Calculated properties

Cr$_{15}$Ta$_{16}$O$_{88}$Se in R3m / r2SCAN+rVV10 / net spin moment: 0.00 Bohr magnetons per atom
calcium indium chloride (Ca$_2$InCl$_5$) in P2$_1$/c / r2SCAN+rVV10 / net spin moment: 0.00 Bohr magnetons per atom
sodium aluminum selenide (NaAlSe$_2$) in I4/mcm / r2SCAN+rVV10 / net spin moment: 0.00 Bohr magnetons per atom
alpha-magnesium dichloride / r2SCAN+rVV10 / net spin moment: 0.00 Bohr magnetons per atom
intermetallic FeCo$_4$Al in C2/m / r2SCAN+rVV10 / net spin moment: 1.61 Bohr magnetons per atom
titanium boride (Ti$_3$B$_4$) in Immm / DFT (PBEsol) / net spin moment: 0.00 Bohr magnetons per atom
intermetallic Fe$_7$Al$_3$ in P4/mmm / r2SCAN meta-GGA / net spin moment: 0.00 Bohr magnetons per atom
intermetallic ThAu$_2$ in P6/mmm / r2SCAN meta-GGA / net spin moment: 0.00 Bohr magnetons per atom